* rock salt titanium(III) nitride in Fm3̄m, metal: Cs, role: anode: DFT (r2SCAN) cesium storage capacity with a lower cutoff voltage of 0.05 V 0 mAh/g